Simulation summary

| crystal | space group | method | remark | Rb3RhCl6–Rb3RhF6 mixing energy (P-3m1 endmembers as reference) [meV/atom] |
|---|---|---|---|---|
| RhRb3Cl2F4 | C2/m | rev-vdW-DF2 | doubtful: it includes the strain energy of another functional's geometry | 0.214 |